First-principles data

Q: What does r2SCAN+rVV10 give for Zr2Br3Cl3 [P-62m]?
A: The net spin moment is 0.0 Bohr magnetons per atom.